DFT results

[r2SCAN on PBEsol geometries] hexagonal Ru (P63/mmc), Rh randomly substituted for Ru, defect-to-lattice-site ratio 6.2:100: approximate Ru share of the projected DOS at the Fermi level = 94 %, approximate Rh share of the projected DOS at the Fermi level = 6 %
[r2SCAN on PBEsol geometries] cubic Al1 Ni1 (Pm-3m), Ge randomly substituted for Al, concentration 12% on the aluminum sublattice, 6.1 per 100 sites overall: approximate Ni share of the projected DOS at the Fermi level = 89 %, approximate Al share of the projected DOS at the Fermi level = 8 %, approximate Ge share of the projected DOS at the Fermi level = 3 %